Computed values

Na2Li2PaSe4 in C2/m
functional: r²SCAN
atomic volume: 24.6 A^3/atom

MgMo2O7 in P21/c
functional: r²SCAN
occupation n_4d per Mo atom: 3.4
barycentre of the filled part of the Mo 4d band referenced to the valence band edge E_v: -3.47 eV
occupation n_2p per O atom: 4.8
barycentre of the filled part of the O 2p band referenced to the valence band edge E_v: -1.85 eV